{"formula": "Ge2Ir7La3", "sg": "R-3m", "xc": "r²SCAN", "total DOS at the Fermi energy calculated with SOC [per eV per atom]": 0.67}
{"formula": "Ca2As2Te", "sg": "I4/mmm", "xc": "r2SCAN+rVV10", "total DOS at the Fermi energy calculated with SOC [per eV per atom]": 0.27}
{"formula": "C36 HfFe2", "sg": "P63/mmc", "xc": "r²SCAN", "total DOS at the Fermi energy calculated with SOC [per eV per atom]": 0.52, "atomization energy per atom with SOC [eV per atom]": 5.33}
{"formula": "AgAuBa6Pd2", "sg": "R3", "xc": "r²SCAN", "total DOS at the Fermi energy calculated with SOC [per eV per atom]": 0.49}